DFT results

- Be2KBO3Cl2 (R32): PBEsol average electron effective mass 0.49 m₀
- MnMg4Se4Te (I-4): PBEsol average electron effective mass 0.16 m₀
- C8H18As2O4 (C2/m), under 1 GPa pressure: HSE06+D3 (remark: doubtful) average electron effective mass 3.18 m₀
- Li7TaO6 (R3): LDA (remark: doubtful: the differences between the cells may be largely numerical noise or rounding) average electron effective mass 2.25 m₀
- Sn3O4 (tritin tetroxide) (P21/c), under uniaxial strain of +0.75% in the [001] direction: LAK average electron effective mass 0.54 m₀
- Al7Sb5As2 (R3m), under biaxial strain of -1% in the (0001) plane: r2SCAN average electron effective mass 0.22 m₀
- ScAl3O6 (R-3): LAK average electron effective mass 0.48 m₀
- CsRbNaAs (P63mc), at 2 GPa: r2SCAN+D3(BJ)-ATM average electron effective mass 0.19 m₀